DFT results

r²SCAN+rVV10 run on amorphous Al2O3 with 7.2 OH per nm², reaction [C6H6N]* + GaCl3 → Cl* + [C6H6N]GaCl2 at a full inhibitor layer of aniline (bound by aniline + OH* → C6H6N* + H2O; 4.5 per nm²), less one molecule per cell,, 1.11 nm² cell (remark: not checked against measurements; one patch of a glass that a learned potential made; the slab has a lower form) finished: overall energy change of reaction from isolated reactants to isolated products = 0.28 eV
transition-state theory on r²SCAN+rVV10 run on pristine Ru(0001), tris(acetylacetonato)rhodium adsorbed on a full inhibitor layer of aniline (bound by aniline → C6H6N* + ½ H2; 1.9 per nm²), 1.57 nm² cell, gas at 10 Pa (remark: not checked against measurements; with estimated vibrations) finished: log10 of the equilibrium fractional coverage by the intact molecule at 250 °C, ignoring reactions = -6.0
r²SCAN+rVV10 run on amorphous HfO2 with 6.7 OH per 100 Å² of surface, inhibitor layer of butylsilane (bound by SiH3(nBu) + H* → SiC4H11* + H2), 1.19 nm² cell, 0.8 molecules per nm² (remark: one patch of a glass that a learned potential made; this layer may not form) finished: highest occupied Kohn-Sham eigenvalue of the slab, measured from the vacuum level = -5.91 eV, energy of the slab's lowest empty electronic level with the vacuum level at zero = -1.62 eV
optB88-vdW//r²SCAN+rVV10 run on amorphous SiO2 with 4.1 OH per 100 Å² of surface, reaction O-H* + HfCp(NMe2)3 → O-Hf(C5H5)(NMe2)2* + HNMe2 (HfCp(NMe2)3 = (cyclopentadienyl)tris(dimethylamido)hafnium) at a full inhibitor layer of octylphosphonic acid (bound by OctPO3H2 + OH* → PC8H18O3* + H2O; 4.1 per nm²), less one molecule per cell,, 1.45 nm² cell (remark: not checked against measurements; one patch of a glass that a learned potential made; the reference layer relaxed to a lower form; the slab has a lower form) finished: ΔE_rxn (separated reactants → adsorbed products) = 0.31 eV, overall energy change of reaction from isolated reactants to isolated products = -0.15 eV
optB88-vdW//r²SCAN+rVV10 run on W(110), with half a layer of O in threefold hollows (2×1), bis(ethylcyclopentadienyl)ruthenium adsorbed on a full inhibitor layer of aniline (bound by aniline → C6H6N* + ½ H2; 3.5 per nm²), less one molecule per cell,, 1.70 nm² cell (remark: not checked against measurements) finished: adsorption energy for molecular (undissociated) adsorption, negative if favorable = -1.38 eV
ωB97M-V//r²SCAN+rVV10 run on (2×1)-reconstructed Si(100) with each dimer capped by one NH2 and one H (NH2 groups all on the same side of the row), tricarbonyl(trimethylenemethane)ruthenium adsorbed, 1.18 nm² cell (remark: not checked against measurements) finished: adsorption energy for molecular (undissociated) adsorption, negative if favorable = -0.54 eV
r²SCAN+rVV10 run on bare TiN(100) surface, reaction [C4H6O2]H* + RuO4 → [C4H6O2]ORuO2(OH)* at a full inhibitor layer of butanoic acid (bound by nPrCOOH → C4H7O2* + ½ H2; 5.6 per nm²), 1.78 nm² cell (remark: not checked against measurements; an unconfirmed saddle; the adsorbed precursor is ionized, so this holds only at about one per cell) finished: reaction barrier from the adsorbed state = 1.38 eV
r²SCAN+rVV10 run on hydroxylated m-ZrO2(-111) with 4.5 bridging OH/nm², reaction MoCl5 → MoCl4* + Cl* at a full inhibitor layer of ethanol (bound by EtOH + OH* → C2H5O* + H2O; 4.5 per nm²), less one molecule per cell,, 1.33 nm² cell (remark: not checked against measurements; in the adsorbed product the ligand only bridges to the surface; other bonds change too) finished: ΔE_rxn (separated reactants → adsorbed products) = -2.75 eV
transition-state theory on optB88-vdW//r²SCAN+rVV10 run on pristine Cu(111), reaction [C2H3O2]* + Hf(OiPr)4 → OiPr* + [C2H3O2]Hf(OiPr)3* (Hf(OiPr)4 = tetraisopropoxohafnium) at a full inhibitor layer of acetic acid (bound by AcOH → C2H3O2* + ½ H2; 6.7 per nm²), 1.48 nm² cell, gas at 10 Pa (remark: not checked against measurements; a lower path may exist; a product has no bond to the surface, and might desorb; with estimated vibrations) finished: log10 of the site-normalised net rate (s⁻¹) at 150 °C, parallel reactions not considered = -26.2, log10 of the site-normalised net rate (s⁻¹) at 250 °C, parallel reactions not considered = -22.0, log10 of the site-normalised net rate (s⁻¹) at 350 °C, parallel reactions not considered = -19.1
rev-vdW-DF2//r²SCAN+rVV10 run on amorphous MoO3, OH coverage 4.1 nm⁻² (native MoOx model), reaction C4H10O3P* + H2 → BuPO3H2 + H* at a full inhibitor layer of butylphosphonic acid (bound by BuPO3H2 + OH* → PC4H10O3* + H2O; 3.4 per nm²), 1.46 nm² cell (remark: r2SCAN+rVV10 missed its lab check on layers' densities and losses; one patch of a glass that a learned potential made; the reference surface relaxed to a lower form) finished: overall energy change of reaction from isolated reactants to isolated products = 1.80 eV
transition-state theory on rev-vdW-DF2//r²SCAN+rVV10 run on model Ru native oxide: disordered RuO2 overlayer on Ru(0001), 3.8 OH per nm², reaction O-H* + Zr(NMe2)4 → O-Zr(NMe2)3* + HNMe2 (Zr(NMe2)4 = tetrakis(dimethylamido)zirconium), 1.57 nm² cell, gas at 10 Pa (remark: this method missed its lab check on sticking probabilities; its electronic state is in doubt; one patch of a glass that a learned potential made) finished: log10(k_−1/s⁻¹) for the reverse step at 250 °C = 10.6, lg of the reactive collision probability at the surface at 250 °C = 0.0
transition-state theory on optB88-vdW//r²SCAN+rVV10 run on bare Rh(111), reaction Ru(EtCp)2 → C14H17Ru* + H* (by C-H scission; Ru(EtCp)2 = bis(ethylcyclopentadienyl)ruthenium), 0.99 nm² cell, gas at 10 Pa (remark: r2SCAN+rVV10 missed its lab check on sticking probabilities; a higher saddle may lie on the way; assumes that the H is carried off; crowded by its periodic images; its electronic state is in doubt; r2SCAN+rVV10's magnetism here may be an artefact; the adsorbed molecule has a nearly broken bond; with estimated vibrations) finished: log10 of the site-normalised net rate (s⁻¹) at 150 °C, parallel reactions not considered = 2.9, log10 of the site-normalised net rate (s⁻¹) at 250 °C, parallel reactions not considered = 4.1, log10 of the site-normalised net rate (s⁻¹) at 350 °C, parallel reactions not considered = 4.1, log10 of the site-normalised net rate (s⁻¹) at 450 °C, parallel reactions not considered = 4.1
RPBE//r²SCAN+rVV10 run on bare C54-TiSi2(001), reaction Ru(acac)3 → C15H20O6Ru* + H* (by C-H scission; Ru(acac)3 = tris(acetylacetonato)ruthenium), 1.57 nm² cell (remark: r2SCAN+rVV10 missed its lab check on barriers; crowded by its periodic images; other bonds change too; the adsorbed molecule has a nearly broken bond; the slab has a lower form) finished: reaction barrier from the adsorbed state = 1.12 eV